Crystal  Space group  Case  Functional  Result
rhombohedral cesium triiodogermanate  -  kelvin: 350  dynamics in feram  T_c from effective-Hamiltonian MD in feram 452 K; polarization from feram effective-Hamiltonian MD at 350 K 25.9 μC/cm²
trigonal AlGaN2  P3m1  start: r²SCAN  G0W0@r2SCAN  lowest direct r2SCAN+G0W0 bandgap 4.70 eV; difference between the direct and fundamental band gaps (G0W0 from r2SCAN) 0.00 eV